Calculated properties

At the r²SCAN level, Pt5Pd2Rh (Fmmm) shows a Rh 4d PDOS per atom integrated over occupied states of 8.1, a barycentre of the filled part of the Rh 4d band referenced to the Fermi energy of -2.73 eV, a Pd 4d PDOS per atom integrated over occupied states of 9.2, a barycentre of the filled part of the Pd 4d band referenced to the Fermi energy of -2.89 eV, a Pt 5d PDOS per atom integrated over occupied states of 8.9 and a barycentre of the filled part of the Pt 5d band referenced to the Fermi energy of -3.38 eV. According to r2SCAN+rVV10, RbRhNpS3 (P21/m) has a Rb 4p PDOS per atom integrated over occupied states of 6.0, a barycentre of the filled part of the Rb 4p band referenced to the Fermi energy of -11.34 eV, a Rh 4d PDOS per atom integrated over occupied states of 8.1, a barycentre of the filled part of the Rh 4d band referenced to the Fermi energy of -2.74 eV, a Np 6d PDOS per atom integrated over occupied states of 2.3 and a Np 5f PDOS per atom integrated over occupied states of 4.0. According to r²SCAN, AlGa6Ag (P-1) has an Al 3p PDOS per atom integrated over occupied states of 2.1 and a barycentre of the filled part of the Al 3p band referenced to the Fermi energy of -4.18 eV. At the r²SCAN level, La3Rh2Ge4 (C2/m) shows a La 5d PDOS per atom integrated over occupied states of 2.1, a barycentre of the filled part of the La 5d band referenced to the Fermi energy of -2.44 eV, a La 4f PDOS per atom integrated over occupied states of 0.2, a barycentre of the filled part of the La 4f band referenced to the Fermi energy of -1.69 eV, a Rh 4d PDOS per atom integrated over occupied states of 8.3 and a barycentre of the filled part of the Rh 4d band referenced to the Fermi energy of -2.82 eV. According to r²SCAN, Ga3W4Sc2C3 (C2/c) has a Ga 4p PDOS per atom integrated over occupied states of 2.4, a barycentre of the filled part of the Ga 4p band referenced to the Fermi energy of -3.80 eV, a C 2p PDOS per atom integrated over occupied states of 3.2 and a barycentre of the filled part of the C 2p band referenced to the Fermi energy of -5.30 eV. According to r²SCAN, Ga2Co3CrV2 (Pn-3m) has a Ga 4s PDOS per atom integrated over occupied states of 1.2, a barycentre of the filled part of the Ga 4s band referenced to the Fermi energy of -7.77 eV, a Ga 4p PDOS per atom integrated over occupied states of 2.7 and a barycentre of the filled part of the Ga 4p band referenced to the Fermi energy of -3.64 eV. According to r²SCAN, BaZnF4 (Cmc21) has a Ba 5p PDOS per atom integrated over occupied states of 5.9, an occupied Ba 5p band center relative to the valence band maximum of -9.38 eV, a Zn 3d PDOS per atom integrated over occupied states of 10, an occupied Zn 3d band center relative to the valence band maximum of -2.98 eV, a F 2p PDOS per atom integrated over occupied states of 5.8 and an occupied F 2p band center relative to the valence band maximum of -2.31 eV. According to r2SCAN+rVV10, GdAsTe (Pnma) has a Gd 5d PDOS per atom integrated over occupied states of 2.1, a Gd 4f PDOS per atom integrated over occupied states of 7.1, an occupied Gd 4f band center relative to the valence band maximum of -5.40 eV, an As 4s PDOS per atom integrated over occupied states of 1.7, an occupied As 4s band center relative to the valence band maximum of -10.70 eV and an As 4p PDOS per atom integrated over occupied states of 3.4. At the r2SCAN+U level, FeCl2F (Pnna) shows a Fe 3d PDOS per atom integrated over occupied states of 5.7, an occupied Fe 3d band center relative to the valence band maximum of -6.16 eV, a Cl 3p PDOS per atom integrated over occupied states of 5.5, an occupied Cl 3p band center relative to the valence band maximum of -1.87 eV, a F 2p PDOS per atom integrated over occupied states of 5.7 and an occupied F 2p band center relative to the valence band maximum of -3.89 eV. At the r²SCAN level, Ta9Te8 (P1) shows a Ta 5d PDOS per atom integrated over occupied states of 4.1, a barycentre of the filled part of the Ta 5d band referenced to the Fermi energy of -2.50 eV, a Te 5s PDOS per atom integrated over occupied states of 1.7, a barycentre of the filled part of the Te 5s band referenced to the Fermi energy of -12.40 eV, a Te 5p PDOS per atom integrated over occupied states of 4.2 and a barycentre of the filled part of the Te 5p band referenced to the Fermi energy of -4.11 eV. According to r²SCAN, cubic Laves phase Pt2Nd has a Nd 5d PDOS per atom integrated over occupied states of 2.2, a barycentre of the filled part of the Nd 5d band referenced to the Fermi energy of -3.22 eV, a Pt 5d PDOS per atom integrated over occupied states of 8.9 and a barycentre of the filled part of the Pt 5d band referenced to the Fermi energy of -3.58 eV. According to r²SCAN, BaSn2F11 (Cmmm) has a F 2p PDOS per atom integrated over occupied states of 5.6 and an occupied F 2p band center relative to the valence band maximum of -1.38 eV. At the r2SCAN+rVV10 level, C10H6F4I2N2S (P-1) shows a S 3p PDOS per atom integrated over occupied states of 4.4, an occupied S 3p band center relative to the valence band maximum of -1.90 eV, an I 5p PDOS per atom integrated over occupied states of 4.8, an occupied I 5p band center relative to the valence band maximum of -2.27 eV, a F 2p PDOS per atom integrated over occupied states of 5.2 and an occupied F 2p band center relative to the valence band maximum of -7.18 eV. According to r²SCAN, Al2CuPd4Y (R-3m) has an Y 4d PDOS per atom integrated over occupied states of 1.8, a barycentre of the filled part of the Y 4d band referenced to the Fermi energy of -2.52 eV, a Pd 4d PDOS per atom integrated over occupied states of 9.4, a barycentre of the filled part of the Pd 4d band referenced to the Fermi energy of -3.58 eV, a Cu 3d PDOS per atom integrated over occupied states of 9.7 and a barycentre of the filled part of the Cu 3d band referenced to the Fermi energy of -2.69 eV. According to r2SCAN+rVV10, NpLiRbTe3 (Cmcm) has a Rb 4p PDOS per atom integrated over occupied states of 6.0, an occupied Rb 4p band center relative to the valence band maximum of -10.62 eV, a Np 6d PDOS per atom integrated over occupied states of 2.4, a Np 5f PDOS per atom integrated over occupied states of 4.0, an occupied Np 5f band center relative to the valence band maximum of -0.78 eV and a Te 5s PDOS per atom integrated over occupied states of 1.7. At the r2SCAN+rVV10 level, SrBaK2Br6 (P21/c) shows a K 3p PDOS per atom integrated over occupied states of 6.0, an occupied K 3p band center relative to the valence band maximum of -11.68 eV, a Ba 5p PDOS per atom integrated over occupied states of 6.0, an occupied Ba 5p band center relative to the valence band maximum of -10.80 eV, a Br 4p PDOS per atom integrated over occupied states of 5.8 and an occupied Br 4p band center relative to the valence band maximum of -0.76 eV. At the r²SCAN level, Zr2Fe2Al (Cmmm) shows a Zr 4d PDOS per atom integrated over occupied states of 3.2, a barycentre of the filled part of the Zr 4d band referenced to the Fermi energy of -2.25 eV, a Fe 3d PDOS per atom integrated over occupied states of 6.8, a barycentre of the filled part of the Fe 3d band referenced to the Fermi energy of -2.52 eV, an Al 3p PDOS per atom integrated over occupied states of 2.4 and a barycentre of the filled part of the Al 3p band referenced to the Fermi energy of -2.50 eV. At the r2SCAN+rVV10 level, Sn5Po6 (C2/m) shows a Sn 5s PDOS per atom integrated over occupied states of 1.8, a barycentre of the filled part of the Sn 5s band referenced to the Fermi energy of -6.56 eV, a Sn 5p PDOS per atom integrated over occupied states of 2.1, a barycentre of the filled part of the Sn 5p band referenced to the Fermi energy of -3.30 eV, a Po 6p PDOS per atom integrated over occupied states of 4.1 and a barycentre of the filled part of the Po 6p band referenced to the Fermi energy of -2.54 eV. At the r²SCAN level, BaPt3In2 (P6/mmm) shows a Ba 5p PDOS per atom integrated over occupied states of 5.9, a barycentre of the filled part of the Ba 5p band referenced to the Fermi energy of -13.75 eV, a Pt 5d PDOS per atom integrated over occupied states of 9.1, a barycentre of the filled part of the Pt 5d band referenced to the Fermi energy of -3.19 eV, an In 5s PDOS per atom integrated over occupied states of 1.2 and a barycentre of the filled part of the In 5s band referenced to the Fermi energy of -6.35 eV. According to r²SCAN, Ti5NbIn6 (Immm) has a Ti 3d PDOS per atom integrated over occupied states of 2.9, a barycentre of the filled part of the Ti 3d band referenced to the Fermi energy of -1.38 eV, a Nb 4d PDOS per atom integrated over occupied states of 4.5, a barycentre of the filled part of the Nb 4d band referenced to the Fermi energy of -1.83 eV, an In 5s PDOS per atom integrated over occupied states of 1.1 and a barycentre of the filled part of the In 5s band referenced to the Fermi energy of -6.41 eV. According to r2SCAN+rVV10, Cd8Te7Se (F-43m) has a Cd 4d PDOS per atom integrated over occupied states of 10, an occupied Cd 4d band center relative to the valence band maximum of -8.30 eV, a Te 5s PDOS per atom integrated over occupied states of 1.9, an occupied Te 5s band center relative to the valence band maximum of -10.75 eV, a Te 5p PDOS per atom integrated over occupied states of 5.1 and an occupied Te 5p band center relative to the valence band maximum of -1.97 eV. According to r2SCAN+U, V3ScCs2F12 (R-3m) has a F 2p PDOS per atom integrated over occupied states of 5.7 and a barycentre of the filled part of the F 2p band referenced to the Fermi energy of -6.61 eV. According to r2SCAN+rVV10, BiNd2 (I4/mmm) has a Nd 5d PDOS per atom integrated over occupied states of 2.3, a barycentre of the filled part of the Nd 5d band referenced to the Fermi energy of -1.53 eV, a Bi 6s PDOS per atom integrated over occupied states of 1.6, a barycentre of the filled part of the Bi 6s band referenced to the Fermi energy of -11.10 eV, a Bi 6p PDOS per atom integrated over occupied states of 3.7 and a barycentre of the filled part of the Bi 6p band referenced to the Fermi energy of -2.70 eV. At the r²SCAN level, Al4Pd2Rh (Cmmm) shows a Rh 4d PDOS per atom integrated over occupied states of 8.5, a barycentre of the filled part of the Rh 4d band referenced to the Fermi energy of -2.91 eV, a Pd 4d PDOS per atom integrated over occupied states of 9.3, a barycentre of the filled part of the Pd 4d band referenced to the Fermi energy of -4.34 eV, an Al 3p PDOS per atom integrated over occupied states of 2.1 and a barycentre of the filled part of the Al 3p band referenced to the Fermi energy of -3.87 eV. According to r²SCAN, Pt2AcLiGe2 (P-3m1) has an Ac 6d PDOS per atom integrated over occupied states of 2.1, a barycentre of the filled part of the Ac 6d band referenced to the Fermi energy of -2.89 eV, an Ac 5f PDOS per atom integrated over occupied states of 0.4, a barycentre of the filled part of the Ac 5f band referenced to the Fermi energy of -3.08 eV, a Pt 5d PDOS per atom integrated over occupied states of 9.0 and a barycentre of the filled part of the Pt 5d band referenced to the Fermi energy of -3.63 eV. According to r²SCAN, Y2BaGe3O10 (P21/m) has a Ge 4p PDOS per atom integrated over occupied states of 1.0, an occupied Ge 4p band center relative to the valence band maximum of -3.58 eV, an O 2p PDOS per atom integrated over occupied states of 5.0 and an occupied O 2p band center relative to the valence band maximum of -1.87 eV. According to r²SCAN, Sn2Sc6O (P-3m1) has a Sc 3d PDOS per atom integrated over occupied states of 1.9, a barycentre of the filled part of the Sc 3d band referenced to the Fermi energy of -1.73 eV, a Sn 5s PDOS per atom integrated over occupied states of 1.4, a barycentre of the filled part of the Sn 5s band referenced to the Fermi energy of -8.20 eV, a Sn 5p PDOS per atom integrated over occupied states of 3.4 and a barycentre of the filled part of the Sn 5p band referenced to the Fermi energy of -2.88 eV. According to r²SCAN, magnesium selenate (Cmcm) has a Se 4p PDOS per atom integrated over occupied states of 1.4, an occupied Se 4p band center relative to the valence band maximum of -5.67 eV, an O 2p PDOS per atom integrated over occupied states of 5.0 and an occupied O 2p band center relative to the valence band maximum of -2.51 eV. According to r2SCAN+rVV10, C10H9NO (P21) has a N 2p PDOS per atom integrated over occupied states of 3.5 and an occupied N 2p band center relative to the valence band maximum of -2.50 eV. According to r²SCAN, AgYF4 (I41/amd) has an Ag 4d PDOS per atom integrated over occupied states of 10, an occupied Ag 4d band center relative to the valence band maximum of -0.54 eV, an Y 4d PDOS per atom integrated over occupied states of 0.9, an occupied Y 4d band center relative to the valence band maximum of -4.99 eV, a F 2p PDOS per atom integrated over occupied states of 5.6 and an occupied F 2p band center relative to the valence band maximum of -4.19 eV. At the r²SCAN level, CrMo3W6 (P21/m) shows a W 5d PDOS per atom integrated over occupied states of 4.9, a barycentre of the filled part of the W 5d band referenced to the Fermi energy of -3.12 eV, a Mo 4d PDOS per atom integrated over occupied states of 5.2, a barycentre of the filled part of the Mo 4d band referenced to the Fermi energy of -3.08 eV, a Cr 3d PDOS per atom integrated over occupied states of 5.2 and a barycentre of the filled part of the Cr 3d band referenced to the Fermi energy of -2.21 eV. According to r2SCAN+rVV10, BiRbSiTe4 (P21/m) has a Rb 4p PDOS per atom integrated over occupied states of 6.0, an occupied Rb 4p band center relative to the valence band maximum of -11.44 eV, a Bi 6s PDOS per atom integrated over occupied states of 2.0, an occupied Bi 6s band center relative to the valence band maximum of -10.77 eV, a Bi 6p PDOS per atom integrated over occupied states of 2.5 and a Si 3p PDOS per atom integrated over occupied states of 2.5.